crystal; case; method; remark; result
reaction Ni(tmeda)(CH3)Cl* + H* → Ni(tmeda)Cl* + CH4* on Al-terminated NiAl(100); tmeda: tetramethylethylenediamine; rev-vdW-DF2; "this method missed its lab check; a bond is so stretched that an adsorbate may be little more than its pieces"; reaction barrier referenced to the separately adsorbed reactants 1.10 eV
SiClI2 adsorbed on Si-terminated HfSi(210) (axes b < c < a); -; rev-vdW-DF2; some starts fell apart, so it may be short-lived; "nearest surface Hf distance from adsorbate Si 2.64 Å; nearest surface Hf distance from adsorbate I 2.94 Å; Cl–Si bond distance in the adsorbate 2.11 Å; largest Si-I bond length inside the adsorbate 2.75 Å"
In vacancy close to the interface between Al₂O₃ and the In-terminated InP(001) surface; 9.4 Å into the InP from interface 2, the lower cation-terminated (001) face of InP against Al2O3, at a site bonded to 4 P; TASK; "one site in one model; shallow levels aren't counted; the defect moves or rebonds away from this site"; "preferred charge state in the p-type limit (Fermi level at the InP VBM) 1 e; lowest-energy charge state with the Fermi level at the InP CBM -3 e"
an N vacancy near the interface of Al2O3 on Al0.25Ga0.75N(0001); 0.9 Å into the Al0.25Ga0.75N from interface 2, the N face, (000-1), of Al0.25Ga0.75N against Al2O3, at a site bonded to 1 Al + 3 Ga; hybrid DFT (HSE06); one site in one model; "total spin magnetic moment (q = -1) 0.00 μ_B; d_min(Ga–Ga) across the vacancy, q = -1 2.59 Å"
fluorinated α-Al2O3(0001), with 10.2 F per nm²; reaction Al* + F* + Ga(NMe2)3(g) → Al(NMe2)* + GaF(NMe2)2(g) at a top Al atom (originally bonded to 3 F and 3 O), in a rebuilt form of the surface, 1.37 nm² cell; HSE06-D3(BJ)//r²SCAN+rVV10; "not checked against measurements; the surface has many rebuilt forms, and lower ones may exist"; reaction energy of ligand uptake -0.85 eV
one excess Ti atom in hydrogenated a-SiCN at 39 at.% H; charge +1, mean over cells; PBEsol on r²SCAN geometries; "not checked against measurements; the glass is a bond-switching model; an electronic state is unsure; a lower path may be missing; a saddle is unconfirmed"; barrier for 10 Å migration out of its deepest site 3.26 eV
amorphous oxide of In and Ga in the atomic ratio 2:1; "In atom (bonded to 5 O; 2.54 Å from the defect) at interstitial H (charge +1; as a hydroxyl; nearest metals In at 2.5 Å, In at 2.7 Å, Ga at 2.7 Å, In at 2.7 Å and In at 2.9 Å)"; DFT (r2SCAN); "such values missed their lab check, which had only other elements; a learned potential made the glass"; "¹¹⁵In C_Q 262 MHz; quadrupolar asymmetry parameter η_Q 0.67"
the reaction Rh(CH2CHCH2)(CO)2* → Rh(CO)2* + CH2CHCH2* on Si-terminated MnP-type RhSi(011) (axes b < a < c) precovered with 7.6 I per nm²; 1.58 nm² cell; harmonic transition-state theory on r²SCAN+rVV10//rev-vdW-DF2; "the same calculation in rev-vdW-DF2 missed its lab check on clean surfaces' barriers; an adsorbed state may be short-lived; the surface itself rearranges; the layer rearranges into a higher form than its reference, and a lower one may exist; only an estimate, as no saddle converged; may be too fast, as any rise to the separated fragments isn't counted"; "decadic logarithm of the forward rate coefficient in s⁻¹ at 200 °C -19.4; decadic logarithm of the forward rate coefficient in s⁻¹ at 300 °C -14.3; decadic logarithm of the forward rate coefficient in s⁻¹ at 400 °C -10.7"